Calculated properties

Q: What does MACE-MPA-0 (machine-learned potential) give for the (0001) surface of Co2Ga2Sn (P-3m1) (4.9 Å film)?
A: The γ_surf is 1.34 J/m^2.